DFT results

Crystal	Space group	Functional	Remark	Result
trigonal indium gallium aluminum arsenide InGaAlAs3	No. 156	PBEsol	without LO-TO splitting	highest Γ-point phonon frequency 354 cm-1
orthorhombic calcium titanium tin oxide Ca2TiSnO6	No. 38	LAK	doubtful	direction-averaged hole mass mh (harmonic mean) 1.633 m_0